Calculations on a neutral Sb antisite on the As site (site 2 of 4) in Ga₃As₂Sb [P3m1] (36-atom supercell, referenced to the pure elements) with PET-OMat-S (machine-learned potential) yield a defect formation energy of 0.40 eV.
With MACE-MPA-0+D3(BJ) (machine-learned potential), we obtain for MnBi₂Se₂Te₂ [R3m] a wavenumber of the lowest-lying optical phonon at the Brillouin zone centre (negative if imaginary) of 32.65 cm⁻¹.
Calculations on a neutral S-on-Se antisite (site 2 of 2) in Sn2S3Se [Cm] (24-atom cell, from the pure elements) with DFT (LDA) (remark: doubtful: it includes the strain energy of another functional's geometry) yield a defect formation energy of -0.27 eV.
Calculations on the (0001) surface of beta-Sn3N4 [P63/m] (6.9 Å film) with PET-OMat-S (machine-learned potential) yield a specific surface energy of 1.48 J/m^2.